DFT results

Crystal & Symmetry & Case & Method & Remark & N$_p$↑ − N$_p$↓ in the atom's PAW sphere [electrons] \\
\hline
monoclinic HfO2 & P21/c & In on Hf's site next to Y on Hf's site, charge -1, spin 1/2, about C1 symmetry, nucleus: O with 2 Hf at 2.10 to 2.13 Å and 1 In at 2.50 Å, with the most spin & HSE06 & this charge is never the stable one & 0.646 \\